Calculated properties

An isolated sheet of WS$_2$ (tungsten sulfide) (biaxial strain ε$_∥$ = +2.4%) was studied in GLLB-SC, where its theoretical smallest direct gap equals 2.125 eV.